{"compound": "Au₂CuIn₃", "space_group": "P3̄m1, #164", "method": "SevenNet-l3i5 (machine-learned potential)", "remark": "without LO-TO splitting", "highest-frequency Γ mode without LO–TO splitting [cm^-1]": 190}
{"compound": "PtCoNi2Si4", "space_group": "Pm", "method": "PET-OMat-S (machine-learned potential)", "cell volume per atom [Å3/atom]": 13}
{"compound": "Co₂Ni₂SiGe₃", "space_group": "Pm, #6", "method": "PBEsol", "electronic density of states near the Fermi level (within about 0.2 eV) [states/eV per atom]": 0.387}
{"compound": "TaNbC₂", "space_group": "R3̄m, #166", "system": "-1% (0001) biaxial strain", "method": "LDA", "cell volume per atom [Å3/atom]": 11}
{"compound": "MoRu", "space_group": "R3̄m, #166", "method": "rSCAN", "electronic density of states near the Fermi level (within about 0.2 eV) [states/eV per atom]": 0.988, "Fermi-surface average of vF [10⁵ m/s]": 5.601}
{"compound": "HfZr₃S₈", "space_group": "P4̄m2, #115", "method": "LDA", "conduction-band effective mass [m₀]": 0.22}
{"compound": "CrVO₃", "space_group": "R3c, #161", "system": "-0.5% (0001) biaxial strain", "method": "PBEsol", "lattice strain perpendicular to the (0001) planes [%]": 0.516}
{"compound": "RhAl3", "space_group": "Pm-3m", "method": "rev-vdW-DF2", "bulk modulus B [GPa]": 136}